First-principles data

We ran HSE06 on r2SCAN geometries on a Zn atom (bonded to 4 O at 1.89 to 2.09 Å) in indium zinc oxide (amorphous, 1 In per 2 Zn) (defect-free, melt-quenched sample 7) (remark: such values missed their lab check; a learned potential made the glass) and found that its ⁶⁷Zn quadrupole coupling C_Q (eQV_zz/h) is -30.2 MHz. When a Zn atom (bonded to 3 O; 3.60 Å from the defect) at interstitial H (charge -1; as a hydroxyl; nearest metals Zn at 2.5 Å, Zn at 2.5 Å, Ga at 2.6 Å, Ga at 2.6 Å and Ga at 2.9 Å) in amorphous In-Ga-Zn oxide (In:Ga:Zn = 1:2:1) is calculated with DFT-r2SCAN (remark: such values missed their lab check; a learned potential made the glass; metals trap two of the electrons, and in HSE06 such forms are almost never as stable as charge +1; includes a lasting rearrangement of the glass), the ⁶⁷Zn quadrupole coupling C_Q (eQV_zz/h) is 51.5 MHz and the asymmetry parameter η of the electric field gradient tensor is 0.35. When a Zn atom (bonded to 4 O; 3.14 Å from the defect) at an O vacancy (charge 0; the missing O was bonded to 4 Zn; nearest metals Zn at 1.6 Å, Zn at 1.7 Å, Zn at 1.7 Å, Zn at 2.0 Å and Zn at 3.1 Å) in gallium zinc oxide (amorphous, 1 Ga per 5 Zn) is calculated with HSE06 on r2SCAN geometries (remark: such values missed their lab check; a learned potential made the glass), the ⁶⁷Zn quadrupole coupling C_Q (eQV_zz/h) is 23.1 MHz. We ran LAK on r2SCAN geometries on a Zn atom (bonded to 5 O; 3.77 Å from the defect) at an O vacancy (charge 0; the missing O was bonded to 3 In; nearest metals In at 1.8 Å, In at 1.9 Å, In at 2.2 Å, Zn at 3.4 Å and Zn at 3.5 Å) in indium zinc oxide (amorphous, 5 In per 1 Zn) (remark: such values missed their lab check; a learned potential made the glass; it may ionize in a larger cell; includes a lasting rearrangement of the glass) and found that its ⁶⁷Zn quadrupole coupling C_Q (eQV_zz/h) is -21.1 MHz. We ran HSE06 on r2SCAN geometries on a Zn atom (bonded to 4 O; to 5 O without the defect; 2.51 Å from the defect) at interstitial H (charge -1; as a hydroxyl; nearest metals Zn at 2.5 Å, In at 2.5 Å, Zn at 2.5 Å, In at 2.6 Å and Zn at 2.6 Å) in a-InGaZnO$_{4}$ model prepared by cooling at 3 K/ps (remark: such values missed their lab check; a learned potential made the glass; it may ionize in a larger cell; metals trap two of the electrons, and in HSE06 such forms are almost never as stable as charge +1; includes a lasting rearrangement of the glass) and found that its ⁶⁷Zn quadrupole coupling C_Q (eQV_zz/h) is -31.8 MHz. We ran LAK on r2SCAN geometries on a Zn atom (bonded to 4 O; 4.00 Å from the defect) at interstitial H (charge +1; as a hydroxyl; nearest metals Zn at 2.5 Å, Zn at 2.5 Å, Zn at 2.6 Å, Ga at 3.1 Å and In at 3.6 Å) in amorphous In-Ga-Zn oxide (In:Ga:Zn = 1:3:6) (remark: such values missed their lab check; a learned potential made the glass; includes a lasting rearrangement of the glass; the sign means little, as η is near 1) and found that its ⁶⁷Zn quadrupole coupling C_Q (eQV_zz/h) is 8.3 MHz. We ran DFT-r2SCAN on a Zn atom (with a share of the trapped electrons; neighbours O at 1.92, 2.03 and 2.11 Å; nearest metal In at 2.56 Å; 1.76 Å from the defect) at an O vacancy with one H 3.7 Å away (charge -1; as H on metal; the missing O was bonded to 2 In and 2 Zn; the metals nearest to the vacant site are Zn at 1.8 Å, In at 2.0 Å, Zn at 2.3 Å, In at 2.7 Å and In at 3.4 Å) in amorphous phase of In-Ga-Zn-O with 5:1:6 cation stoichiometry (remark: such values missed their lab check; a learned potential made the glass; it may ionize in a larger cell; metals trap two of the electrons, and in HSE06 such forms are almost never as stable as charge +1) and found that its ⁶⁷Zn quadrupole coupling C_Q (eQV_zz/h) is -19.0 MHz and its asymmetry parameter η of the electric field gradient tensor is 0.68. When a Zn atom (bonded to 4 O; 3.99 Å from the defect) at an O vacancy (charge 0; the missing O was bonded to 4 Zn; nearest metals Zn at 1.6 Å, Zn at 1.7 Å, Zn at 1.8 Å, Zn at 2.0 Å and Zn at 3.4 Å) in indium zinc oxide (amorphous, 1 In per 5 Zn) is calculated with DFT-r2SCAN (remark: such values missed their lab check; a learned potential made the glass), the ⁶⁷Zn quadrupole coupling C_Q (eQV_zz/h) is -22.1 MHz and the asymmetry parameter η of the electric field gradient tensor is 0.22. We ran LAK on r2SCAN geometries on a Zn atom (with a share of the trapped electrons; neighbours O at 1.94, 2.05 and 2.08 Å; nearest metal Zn at 2.41 Å; 1.74 Å from the defect) at an O vacancy with one H 3.7 Å away (charge -1; as H on metal; the missing O was bonded to 1 In and 2 Zn; the metals nearest to the vacant site are Zn at 1.7 Å, In at 1.8 Å, Zn at 1.8 Å, Zn at 3.0 Å and In at 3.4 Å) in amorphous In-Zn oxide (In:Zn = 2:1) (remark: such values missed their lab check; a learned potential made the glass; it may ionize in a larger cell; metals trap two of the electrons, and in HSE06 such forms are almost never as stable as charge +1; the sign means little, as η is near 1) and found that its ⁶⁷Zn quadrupole coupling C_Q (eQV_zz/h) is 12.9 MHz and its asymmetry parameter η of the electric field gradient tensor is 0.93. When a Zn atom (bonded to 4 O; 3.44 Å from the defect) at interstitial H (charge -1; as H on metal; nearest metals Ga at 1.7 Å, Zn at 1.8 Å, Ga at 2.2 Å, Zn at 3.0 Å and Ga at 3.1 Å) in gallium zinc oxide (amorphous, 2 Ga per 1 Zn) is calculated with LAK on r2SCAN geometries (remark: such values missed their lab check; a learned potential made the glass; usually not the lowest form at this charge), the ⁶⁷Zn quadrupole coupling C_Q (eQV_zz/h) is 28.0 MHz. We ran LAK on r2SCAN geometries on a Zn atom (bonded to 5 O; 3.98 Å from the defect) at an O vacancy (charge +2; the missing O was bonded to 2 In and 2 Zn; nearest metals Zn at 2.2 Å, Zn at 2.2 Å, Ga at 2.7 Å, In at 2.8 Å and In at 2.9 Å) in amorphous phase of In-Ga-Zn-O with 1:1:4 cation stoichiometry (remark: such values missed their lab check; a learned potential made the glass) and found that its ⁶⁷Zn quadrupole coupling C_Q (eQV_zz/h) is 33.3 MHz. We ran LAK on r2SCAN geometries on a Zn atom (neighbours O at 1.88 and 1.98 Å; H at 1.53 Å; nearest metal Zn at 3.15 Å; 1.53 Å from the defect) at an O vacancy with one H 2.4 Å away (charge -1; as H on metal; the missing O was bonded to 1 Ga and 3 Zn; the metals nearest to the vacant site are Zn at 1.6 Å, Ga at 1.8 Å, Zn at 2.0 Å, Zn at 2.5 Å and Zn at 3.5 Å) in gallium zinc oxide (amorphous, 1 Ga per 2 Zn) (remark: such values missed their lab check; a learned potential made the glass; metals trap two of the electrons, and in HSE06 such forms are almost never as stable as charge +1) and found that its ⁶⁷Zn quadrupole coupling C_Q (eQV_zz/h) is 56.2 MHz and its asymmetry parameter η of the electric field gradient tensor is 0.63.